Computed values

formula; case; theory; remark; result
hydroxylated α-Al2O3(0001) (15.3 bridging OH nm⁻²); "reaction O-H* + O-Sn(OH)3* → (O)2Sn(OH)2* + H2O (condensation; following O-H* + SnCl4 → O-SnCl3* + HCl and then O-SnCl3* + H2O → O-SnCl2(OH)* + HCl and then O-SnCl2(OH)* + H2O → O-SnCl(OH)2* + HCl and then O-SnCl(OH)2* + H2O → O-Sn(OH)3* + HCl; the grafted Sn is bonded to one O and two OH of the surface), simulation box cross-sectional area: 1.37 nm2"; HSE06-D3(BJ)//r2SCAN+rVV10; -; "calculated pre-reaction bandgap of the thin slab with surface states included 5.62 eV; top of the slab's occupied states referenced to vacuum before the step -6.71 eV; E_LUMO − E_vac of the slab before reaction -1.09 eV; calculated gap between the highest occupied and lowest unoccupied levels of the thin slab at the transition state (surface states included) 5.57 eV; calculated electronic gap of the thin slab model with its surface states following the reaction and release of any volatile product 5.32 eV; top of the slab's occupied states referenced to vacuum after the step once any gaseous product has left -6.84 eV"
(0001) face of beta-Si3N4 carrying 6.0 OH sites and 6.0 NH sites per nm²; band of the O-H stretch of hydrogen-bonded OH bonded to Si (one mode per cell) at the reacting site after the step O-H* + SiMe3(NMe2) → O-SiMe3* + HNMe2, computational cell 1.5 nm² in area; DFT-PBEsol; the product may have lower forms; average length of the bonds undergoing the stretching vibration 1.000 angstrom